YIr in No. 194; r²SCAN+D3(BJ); formation energy from the elements -0.78 eV per atom [experiment: YIr (phase not stated): formation enthalpy = -132 kJ/mol (298 K, high temperature calorimetry)]
AgHg$_2$InSe$_4$ in No. 121; vdW-DF3-opt2 (remark: doubtful: it includes the strain energy of another functional's geometry); formation energy from the elements -0.25 eV per atom
EuPdGe$_3$ in No. 107; PBEsol; formation energy from the elements -0.67 eV per atom
MgP$_4$O$_8$ in No. 2; MACE-MPA-0 (machine-learned potential); formation energy from the elements -1.62 eV per atom
Ti$_3$InN in No. 65; PBEsol; formation energy from the elements -0.97 eV per atom
Cu2In2Sb in P-3m1; HSE06; formation energy from the elements 0.06 eV per atom
Au$_2$CuSi in No. 123; PBEsol; formation energy from the elements 0.03 eV per atom
Nb2Si3C5 in R3m; r2SCAN; formation energy from the elements -0.11 eV per atom
Ta3CN2 in Amm2; optB86b-vdW; formation energy from the elements -1.03 eV per atom
ScInSe$_2$ in No. 160; r2SCAN; formation energy from the elements -1.36 eV per atom
TaWN2 in P-6; r2SCAN; formation energy from the elements -0.78 eV per atom
Zr2HfTi3O2 in Imm2; MACE-MPA-0 (machine-learned potential); formation energy from the elements -1.46 eV per atom
Ga5AlAs2Sb4 in P3m1; PBEsol; formation energy from the elements -0.15 eV per atom
ordered In$_{0.25}$Ga$_{0.75}$Sb$_{0.25}$As$_{0.75}$ in No. 6; r2SCAN; formation energy from the elements -0.36 eV per atom
Rb2AsOF5 in I4mm; LDA (remark: doubtful: it includes the strain energy of another functional's geometry); formation energy from the elements -2.50 eV per atom
RhNi$_7$ in No. 225; HSE06; formation energy from the elements -0.14 eV per atom
Sc$_2$Au$_4$Cu$_2$B in No. 139; PBEsol; formation energy from the elements -0.27 eV per atom
YCu$_3$Al$_2$ in No. 65; OFR2; formation energy from the elements -0.44 eV per atom
ordered Rb$_{0.5}$Na$_{0.5}$MgSb in No. 99; PET-OMat-S (machine-learned potential); formation energy from the elements -0.52 eV per atom
ordered Hg$_{0.75}$Zn$_{0.25}$Te in No. 121; optB88-vdW; formation energy from the elements -0.16 eV per atom
Ta$_5$Sn in No. 65; r2SCAN; formation energy from the elements -0.04 eV per atom
Cu$_2$Te$_2$S in No. 12; optB86b-vdW (remark: doubtful: it includes the strain energy of another functional's geometry); formation energy from the elements -0.05 eV per atom
La$_2$ScSbTe$_6$ in No. 8; rVV10; formation energy from the elements -1.03 eV per atom
AlB$_3$N$_2$As$_2$ in No. 35; PET-MAD-S 1.6 (machine-learned potential); formation energy from the elements -0.01 eV per atom